Simulation summary

Task: estimate the SOGGA result for Ca2TiSnPN3 (space group Pm) ((001) in-plane biaxial strain of -1.2%).
Answer: DOS within ~0.2 eV of E_F 0.069 states/eV per atom

Task: estimate the hybrid DFT (HSE06) result for GdCoPb5 (space group P4/mmm) (lattice parameters set to GdCoIn5 values).
Answer: DOS within ~0.2 eV of E_F 0.312 states/eV per atom, DOS spin polarization near E_F -7.30 % and largest local spin magnetic moment μ_spin 7.107 μB

Task: estimate the DFT (r2SCAN) result for Mn2CoSn3 (space group Cmmm).
Answer: DOS within ~0.2 eV of E_F 0.573 states/eV per atom, DOS spin polarization near E_F -11.04 % and largest local spin magnetic moment μ_spin 3.470 μB

Q: What does r2SCAN+D3(BJ) give for InGaSe2Te (space group Cm)?
A: The DOS within ~0.2 eV of E_F is 0.099 states/eV per atom.

Q: What does DFT (LDA) give for RuTi3Al4 (space group P4/mmm)?
A: The DOS within ~0.2 eV of E_F is 0.911 states/eV per atom.

Q: What does OFR2 give for In2B2As3Sb (space group Fmm2) (at 0.5 GPa)?
A: The DOS within ~0.2 eV of E_F is 0.056 states/eV per atom.

Q: What does hybrid DFT (HSE06) give for Ti4Mo3 (space group Cm) ((010) in-plane biaxial strain of +2%)?
A: The DOS within ~0.2 eV of E_F is 0.763 states/eV per atom, the strain-induced change in total energy is 11.50 meV per atom and the average in-plane stress (σ_xx + σ_yy)/2 (tensile > 0) is 5.363 GPa.

Task: estimate the rev-vdW-DF2 result for Pt2S2SeTe (space group Cm).
Answer: DOS within ~0.2 eV of E_F 0.257 states/eV per atom